Crystal, Space group, Case, Functional, Remark, Impurity solution energy relative to its pure element [eV]
TiSi, "Cmcm, orthorhombic", dilute Ga dopant, r2SCAN meta-GGA, it replaces Si; with a chemical potential of -0.54 eV for the replaced atom, -0.09